crystal, space group, method, energy above hull [meV/atom], cohesive energy [eV/atom], density [g/cm³], formation energy with spin-orbit coupling [eV/atom]
monoclinic Lu4Po3S4, C2/m, r2SCAN+rVV10, 6, 5.23, 8.27, -1.724